| formula | case | theory | remark | activation energy for permeation, from the gas phase to the top of the easiest path through the glass [eV] | Ea for diffusion (highest transition state on the easiest route through the glass vs. the most stable site) [eV] | ZPE correction to the activation energy of permeation [eV] |
|---|---|---|---|---|---|---|
| Si44N62H26 model of a-SiN:H with 20% hydrogen content | one H2O molecule, bottleneck of one cell, d(center–nearest atom) = 0.62 Å in the unperturbed host, guest–host d_min = 1.40 Å for H···H | r2SCAN+rVV10 | not checked against measurements; the glass is a bond-switching model; for the intact gas, which may also react with the glass | 1.63 | 2.32 | 0.09 |
| hydrogenated amorphous carbon (a-C:H) with 36% H (modelled as C96H54) | one H2 molecule, at one cell's bottleneck, in a ring of 26 C atoms, centred 1.43 Å from the nearest atom of the undisturbed glass, closest contact H to H 1.68 Å | r2SCAN+rVV10 | this method missed its lab check on average over such films; the glass is a bond-switching model | 0.77 | 0.90 | 0.14 |